formula, symmetry, system, functional, "near-Fermi-level density of states (DOS, window half-width ≈ 0.4 eV) [states/eV per atom]"
cubic perovskite BaMoO3, -, -, OFR2, 0.403
Al3Hf3PdRh2, "P31m, trigonal", "neutral antisite Hf on the Al sublattice (Hf_Al), 27-atom host supercell", HSE06, 0.404
CuTi2V3, "R-3m, rhombohedral", -, SG4, 1.218
Al3Au7, "P63mc, hexagonal", -, SCAN+rVV10, 0.271